According to PBEsol, rock-salt ScN in Fm-3m has a mean density of states in a window of roughly ±0.4 eV centred on E_F of 0.038 states/eV per atom.

According to r2SCAN+rVV10+SOC, an indium dopant on a tin site (In_Sn) (site 2 of 2) in rhombohedral ordered Sn0.2Ge0.2Si0.6 in R3m, no. 160 (on 1 of 6 sublattice sites) has a mean density of states in a window of roughly ±0.4 eV centred on E_F of 0.078 states/eV per atom.

At the PBE level, hexagonal ordered FeSn0.5Si0.5 in P-6m2, no. 187 shows a mean density of states in a window of roughly ±0.4 eV centred on E_F of 0.841 states/eV per atom, a degree of spin polarisation around E_F of -52.40 % and a highest spin moment of any atom of 1.360 μ_B.

According to PBEsol, a neutral hydrogen vacancy (Vac_H) in tetragonal V2H in I41/amd, no. 141 (calculated in a cell of 24 atoms) has a mean density of states in a window of roughly ±0.4 eV centred on E_F of 0.764 states/eV per atom.

At the r²SCAN level, tetragonal FePt3Ni2 in P4/mmm, no. 123 shows a mean density of states in a window of roughly ±0.4 eV centred on E_F of 0.926 states/eV per atom, a degree of spin polarisation around E_F of -57.85 % and a highest spin moment of any atom of 3.204 μ_B.

According to PBEsol, an aluminum dopant on a titanium site (Al_Ti) in a sheet of TiS2 (doped with 8.33% aluminum) has a mean density of states in a window of roughly ±0.4 eV centred on E_F of 0.147 states/eV per atom.

According to PBE, neutral antisite hafnium on the molybdenum sublattice (Hf_Mo) in cubic ordered Hf0.5Zr0.5Mo2 in F-43m, no. 216 (calculated in a cell of 24 atoms) has a mean density of states in a window of roughly ±0.4 eV centred on E_F of 0.662 states/eV per atom.

According to LDA, monoclinic ordered ZrAs1.25P0.75 in Pm, no. 6 has a mean density of states in a window of roughly ±0.4 eV centred on E_F of 0.187 states/eV per atom.

According to LDA, trigonal ordered Hf0.5Ti0.5Se2 in P-3m1, no. 164 (remark: doubtful: the average over energy may be far from the value at the Fermi level itself, and can even change the other way) has a mean density of states in a window of roughly ±0.4 eV centred on E_F of 0.247 states/eV per atom.

According to PBE, ScZrCo2In in Cmmm has a mean density of states in a window of roughly ±0.4 eV centred on E_F of 1.002 states/eV per atom.

At the PBE level, a neutral nickel vacancy (V_Ni) in tetragonal Zr2Ni in I4/mcm, no. 140 (calculated in a cell of 24 atoms) shows a mean density of states in a window of roughly ±0.4 eV centred on E_F of 1.070 states/eV per atom.

According to PBEsol, a niobium dopant on a hafnium site (Nb_Hf) in a sheet of HfSeTe (doped with 8.33% niobium) has a mean density of states in a window of roughly ±0.4 eV centred on E_F of 0.297 states/eV per atom.

According to AM05, Sb substituting for Ge in WGeSi in I4mm (1 in 9) has a mean density of states in a window of roughly ±0.4 eV centred on E_F of 0.198 states/eV per atom.

According to LDA, N substituting for C in a sheet of YCI (12.5% N) has a mean density of states in a window of roughly ±0.4 eV centred on E_F of 0.232 states/eV per atom.

According to PBE+D3(BJ), a chlorine dopant on a sulfur site (Cl_S) in trigonal ordered HfS0.5SeTe0.5 in P3m1, no. 156 (doped with 11.1% chlorine) (remark: doubtful) has a mean density of states in a window of roughly ±0.4 eV centred on E_F of 0.220 states/eV per atom.

At the PBEsol level, tetragonal Li6CoCl8 in I4/mmm, no. 139 (remark: doubtful) shows a mean density of states in a window of roughly ±0.4 eV centred on E_F of 0.263 states/eV per atom and a degree of spin polarisation around E_F of -93.60 %.

According to PBEsol, hexagonal Ti4HgPbC2 in P-6m2, no. 187 has a mean density of states in a window of roughly ±0.4 eV centred on E_F of 0.503 states/eV per atom.

At the rev-vdW-DF2 level, a neutral gallium vacancy (V_Ga) in NaTl-type LiGa (calculated in a cell of 32 atoms) shows a mean density of states in a window of roughly ±0.4 eV centred on E_F of 0.159 states/eV per atom.

According to PBEsol, a neutral gold vacancy (V_Au) in cubic MnFeAuAl in F-43m, no. 216 (calculated in a cell of 32 atoms) has a mean density of states in a window of roughly ±0.4 eV centred on E_F of 0.713 states/eV per atom, a degree of spin polarisation around E_F of 15.00 %, a total spin magnetic moment of the cell of 35.92 μ_B and a highest spin moment of any atom of 3.020 μ_B.

At the r2SCAN+SOC level, a gallium dopant on a silicon site (Ga_Si) (10-fold site) in orthorhombic TiTaSi4 in F222, no. 22 (on 1 of 24 sublattice sites) shows a mean density of states in a window of roughly ±0.4 eV centred on E_F of 0.245 states/eV per atom.

According to r²SCAN, monoclinic TiV7Al4C4 in Pm, no. 6 has a mean density of states in a window of roughly ±0.4 eV centred on E_F of 0.503 states/eV per atom.

At the PBE level, a neutral native carbon interstitial (C_i) in cubic TaC (calculated in a cell of 32 atoms) shows a mean density of states in a window of roughly ±0.4 eV centred on E_F of 0.298 states/eV per atom.

According to r²SCAN, rocksalt ZrN in Fm-3m, no. 225 has a mean density of states in a window of roughly ±0.4 eV centred on E_F of 0.313 states/eV per atom.

At the PBE level, trigonal ordered NbS1.5Se0.5 in P3m1, no. 156 (remark: doubtful) shows a mean density of states in a window of roughly ±0.4 eV centred on E_F of 0.680 states/eV per atom.